Calculated properties

Calculations on Ac2PaRb2Se6 in C2/m, no. 12 with r²SCAN+rVV10 yield a spacing between the uppermost valence band and the next one of like spin of 1.74 eV and a ΔE to VB top of opposite spin of 1.78 eV.
With r2SCAN, we obtain for PaPt3 in P63/mmc, no. 194 an imaginary part of the interband dielectric function at 3 eV of 17 and an imaginary part of the interband dielectric function at 5 eV of 17.
With r2SCAN, we obtain for Ca3Mg5Ag in P-62m a shortest Mg–Ag distance of 2.90 Å, a first-neighbor distance r(Mg–Mg) of 3.18 Å and a shortest Ca–Ag distance of 3.21 Å.
With HSE06, we obtain for IPdPr in P-3m1, no. 164 (remark: 4f levels left out) a calculated minimum direct band gap of 0.88 eV, a calculated band gap in the presence of spin-orbit coupling of 0.74 eV and a calculated smallest direct gap including spin–orbit coupling (SOC) of 0.88 eV.
With r²SCAN+rVV10, we obtain for BaLiPuTe3 in Cmcm, no. 63 a formation enthalpy of -1.61 eV atom⁻¹.
Calculations on Cu6LiRh in P-6m2, no. 187 with r2SCAN yield a first-neighbor distance r(Cu–Cu) of 2.52 Å, a shortest Li–Cu distance of 2.57 Å and a shortest Rh–Cu distance of 2.57 Å.
Calculations on LaMgNi2Zn2 in P-3m1, no. 164 with r2SCAN yield a hyperbolic bandwidth of 0.00 eV and an average interband contribution to Im(ε) in the 800–2500 nm range of 44.
Calculations on CPt2Y6 in P21/c, no. 14 with r2SCAN yield a formation enthalpy of -0.79 eV atom⁻¹.
Calculations on Ga3NO3 in Pm, no. 6 with HSE06 yield a calculated VBM–CBM gap of 2.56 eV.
With r2SCAN, we obtain for Tl5Y3 in Cmcm, no. 63 an yttrium 4d density of states at the Fermi energy per eV per yttrium atom of 0.73, a thallium 6s density of states at the Fermi energy per eV per thallium atom of 0.036 and a thallium 6p density of states at the Fermi energy per eV per thallium atom of 0.28.
Calculations on Cl4CsLiPu in P21/m, no. 11 with r²SCAN+rVV10 yield a volume of 26.5 Å^3/atom.
Calculations on AgInPdSr in R3m, no. 160 with r2SCAN yield a principal component of the electric field gradient at the strontium site of -5.60 ×10²¹ V/m², a ηQ(Sr) of 0.00, a magnitude of the Sr quadrupole coupling constant of 41.3 MHz, a maximum strontium nuclear quadrupole resonance (NQR) frequency of 6.89 MHz, a principal component of the electric field gradient at the palladium site of 8.79 ×10²¹ V/m² and a ηQ(Pd) of 0.00.